Formula	Symmetry	Theory	Remark	Result
Ge6Se2Te3S	No. 5	r²SCAN	doubtful	hole eff. mass (directional harmonic avg.) 0.127 m_e
CaTa2O6	No. 123	SOGGA	doubtful	hole eff. mass (directional harmonic avg.) 1.440 m_e
Al6P4AsSb	No. 156	r²SCAN	-	hole eff. mass (directional harmonic avg.) 0.293 m_e
Ba2Ca2P2O	No. 139	GGA-PBEsol	-	hole eff. mass (directional harmonic avg.) 0.230 m_e; VRH shear modulus G 34.49 GPa; Young's modulus (Voigt–Reuss–Hill average) 85.08 GPa; C11 116.0 GPa; C12 32.03 GPa
Zn3Pb3Se5Te	No. 156	r²SCAN	-	hole eff. mass (directional harmonic avg.) 0.515 m_e
Sr2ZnCdO2Se2	Cm	r2SCAN+D3(BJ)	-	hole eff. mass (directional harmonic avg.) 0.477 m_e
MgHgZn2S4	No. 156	GGA-PBEsol	-	hole eff. mass (directional harmonic avg.) 0.433 m_e; VRH shear modulus G 22.85 GPa; Young's modulus (Voigt–Reuss–Hill average) 61.48 GPa; C11 94.98 GPa; C12 51.07 GPa
CaPbMo2O8	No. 82	GGA-PBEsol	-	hole eff. mass (directional harmonic avg.) 1.883 m_e; VRH shear modulus G 30.72 GPa; Young's modulus (Voigt–Reuss–Hill average) 81.32 GPa; maximum zone-centre vibrational frequency of the computational cell 874.3 cm-1; mixing energy relative to PbMoO4 and CaMoO4 in the I41/a structure 9.775 meV atom⁻¹; ν_VRH 0.324
RbLi2Sb	No. 166	GGA-PBEsol	-	hole eff. mass (directional harmonic avg.) 0.284 m_e; VRH shear modulus G 12.92 GPa; Young's modulus (Voigt–Reuss–Hill average) 31.04 GPa; C11 61.24 GPa; C12 9.40 GPa
BaPbSe2	P4/mmm	GGA-PBEsol	doubtful	hole eff. mass (directional harmonic avg.) 0.175 m_e
Sn2ClF5	No. 107	r²SCAN	-	hole eff. mass (directional harmonic avg.) 0.989 m_e
BaSb2O6	C2/m	LDA	doubtful	hole eff. mass (directional harmonic avg.) 2.379 m_e
SnSiS2Te2	No. 4	rVV10	doubtful	hole eff. mass (directional harmonic avg.) 1.780 m_e
CuSc3As2Te2	No. 115	GGA-PBEsol	-	hole eff. mass (directional harmonic avg.) 0.811 m_e; VRH shear modulus G 6.46 GPa; Young's modulus (Voigt–Reuss–Hill average) 18.67 GPa; C11 71.76 GPa; C12 45.18 GPa
Mg3ZnSn2O8	P-3m1	r2SCAN+rVV10	doubtful	hole eff. mass (directional harmonic avg.) 1.620 m_e
SrCa3Ge2O8	No. 6	GGA-PBEsol	-	hole eff. mass (directional harmonic avg.) 2.191 m_e; VRH shear modulus G 68.35 GPa; Young's modulus (Voigt–Reuss–Hill average) 174.8 GPa; ν_VRH 0.279; vL (polycrystal) 6.885 km/s